PBE+D3(BJ) gives 3R-MoS2 [R3m] (+3.6% uniaxial strain along [11-20]) a lattice constant a of 3.159 Å, a lattice constant c of 17.82 Å, a density of 5.066 g/cm³, a mean distance to the nearest neighbour of 2.388 Å, a shortest distance from S to its first shell of neighbours of 2.388 Å and a longest distance from S to its first shell of neighbours of 2.419 Å. In experiments on unstrained MoS2 (3R, R3m), the density is 5.0098 g/cm³ (single crystal). In experiments on unstrained MoS2 (3R-MoS2 type, R3m), a = 3.166 Å.
GGA-PBE predicts that Sr₂TiSnO₆ [Pmm2] has a volume of 13.2 Å³ per atom.
WC gives Ag2CoPb [Fm-3m] (remark: not the ground state) a net magnetic moment of 0.42 μB per atom.
r²SCAN predicts that Pb₄Cr₂O₇ [Cmce] has a net magnetic moment of 0.00 μB per atom.
PET-MAD-S 1.6+D3(BJ) (machine-learned potential) predicts that ordered In₀.₇₅Al₀.₂₅As [Cm] has a volume of 26.5 Å³ per atom.
MACE-MPA-0 (machine-learned potential) predicts that HfNbC2 [Imma] has a shear modulus (Hill average) of 195.2 GPa, a Young's modulus (Hill average) of 482.1 GPa, a highest zone-centre vibration of the computed cell of 717.6 cm⁻¹ and an energy relative to the R-3m order of 6.863 meV/atom.
PET-OMat-S (machine-learned potential) predicts that Ba2FeTaO6 [P4/mmm] (-3% biaxial strain in the (001) plane, other dimensions held) (remark: not the ground state) has an energy relative to the unstrained cell of 32.88 meV/atom and a mean in-plane stress, positive in tension of -13.70 GPa.
GGA-PBE predicts that YAl₃N₄ [Cmmm] has a density of 4.620 g/cm³, a mean distance to the nearest neighbour of 2.094 Å, a lattice constant a of 6.143 Å, a lattice constant b of 8.576 Å, a lattice constant c of 3.082 Å and a mean distance from the Al site to its 6 nearest neighbours of 2.130 Å.
r²SCAN predicts that Sn₅Te₄ [I4/mmm] has a formation energy of -0.01 eV per atom.
LDA predicts that ordered ZnS₀.₅Se₀.₅ [P3m1] (+0.75% (0001) biaxial strain) has a lattice constant a of 3.868 Å, a lattice constant c of 6.287 Å, a density of 4.929 g/cm³, a mean distance to the nearest neighbour of 2.334 Å, a shortest distance from S to its first shell of neighbours of 2.301 Å and a longest distance from S to its first shell of neighbours of 2.340 Å.
r²SCAN predicts that double perovskite Cs2AgInF6 [Fm-3m] (remark: doubtful) has a hole mass (harmonic mean over directions) of 2.086 m_e.
PBE+U gives Ba₈EuB₆N₁₂ [Pm3̄m] a formation energy of -1.22 eV per atom.
WC gives PbGe [F4̄3m] (biaxially strained by +2.25% in the (110) plane, cell otherwise fixed) a calculated band gap of 0.00 eV.
SevenNet-l3i5+D3(BJ) (machine-learned potential) gives HfGeSi₂O₈ [C2] a bulk modulus of 11 GPa.
HSE06@PBE predicts that an isolated sheet of SnPtSe₂S₂ (in-plane εxx = εyy = +4.5%) has an ionization potential of 6.27 eV.
GGA-PBEsol gives ordered Cd₀.₂₅Zn₀.₇₅Te [P3m1] (+2.4% (0001) biaxial strain) (remark: doubtful) a mean electronic relative permittivity of 9.159 and a long-wavelength refractive index (mean over directions) of 3.026.